Simulation summary

We ran HSE on an interstitial H atom adjacent to a missing N atom in beta-Si3N4 (charge -1, spin 1/2, on the N site with 3 Si at a mean 1.74 Å, about C1 symmetry, nucleus: Si with 4 N at 1.73 to 1.74 Å, 3.08 Å from the atom with the most spin) (remark: this charge is never the stable one; the isotropic part lacks core polarization) and found that its eigenvalue of A(²⁹Si) closest to zero is -45.8 MHz, its ²⁹Si principal hyperfine coupling constant (intermediate in magnitude) is -46.0 MHz and its largest-magnitude principal value of the ²⁹Si hyperfine tensor is -54.7 MHz. When a native O interstitial adjacent to a Ge-on-Si substitution in alpha-quartz SiO2 (space group #154) (charge +1, spin 1/2, about C1 symmetry, nucleus: Si with 4 O at 1.57 to 1.76 Å, 2.47 Å from the atom with the most spin) is calculated with HSE (remark: the isotropic part lacks core polarization), the eigenvalue of A(²⁹Si) closest to zero is 6.63 MHz, the ²⁹Si principal hyperfine coupling constant (intermediate in magnitude) is 9.74 MHz and the largest-magnitude principal value of the ²⁹Si hyperfine tensor is 10.2 MHz. We ran HSE on a Fe-on-Si substitution in 4H-SiC (4H polytype, charge 0, spin 2, on the hexagonal site of Si, about Cs symmetry, nucleus: Si with 4 C at 1.86 to 1.89 Å, 3.09 Å from the atom with the most spin, the higher in isotropic coupling's size of 2 such) (remark: the isotropic part lacks core polarization) and found that its eigenvalue of A(²⁹Si) closest to zero is -5.02 MHz, its ²⁹Si principal hyperfine coupling constant (intermediate in magnitude) is -5.33 MHz and its largest-magnitude principal value of the ²⁹Si hyperfine tensor is -7.60 MHz. When substitutional Ga adjacent to substitutional Ga in Si (charge -1, spin 1/2, about D3d symmetry, nucleus: Si with 4 Si at 2.35 to 2.36 Å, 3.75 Å from the atom with the most spin, mean of 6 alike) is calculated with HSE (remark: the isotropic part lacks core polarization), the eigenvalue of A(²⁹Si) closest to zero is -14.5 MHz, the ²⁹Si principal hyperfine coupling constant (intermediate in magnitude) is -15.1 MHz and the largest-magnitude principal value of the ²⁹Si hyperfine tensor is -26.4 MHz.